Simulation summary

Task: estimate the rev-vdW-DF2 result for CH3CH2O adsorbed on Ru(0001) precovered with 1.3 hfac per nm² (1.59 nm² cell, hfac: hexafluoroacetylacetonate) (remark: this method missed its lab check on clean surfaces; the clean surface's cell may differ in width).
Answer: E_ads − E_ads(clean surface), positive if weaker -0.22 eV